[transition-state theory on rev-vdW-DF2//r²SCAN+rVV10] amorphous SiO2 with 4.1 OH/nm², reaction Mo(cht)(CO)3 → Mo(cht)(CO)2* + CO (Mo(cht)(CO)3 = tricarbonyl(cycloheptatriene)molybdenum) at a full inhibitor layer of acetic acid (bound by AcOH + OH* → C2H3O2* + H2O; 3.4 per nm²), 1.45 nm² cell, gas at 10 Pa (remark: not checked against measurements; a spectator ligand has slipped on or left its metal; a structure isn't fully relaxed; from a constrained structure, not a true saddle; one patch of a glass that a learned potential made; the separated products may be too high; the slab has a lower form; with estimated vibrations): log10 of the net rate per site in s⁻¹, ignoring competing reactions (150 °C) = -22.4, log10 of the net rate per site in s⁻¹, ignoring competing reactions (250 °C) = -18.4, log10 of the net rate per site in s⁻¹, ignoring competing reactions (350 °C) = -15.6